When a 2D sheet of HfSeTe (bilayer, one layer rotated by 180°, Te directly above Te) is calculated with PBE+D3(BJ) (remark: doubtful), the electron work function is 4.82 eV.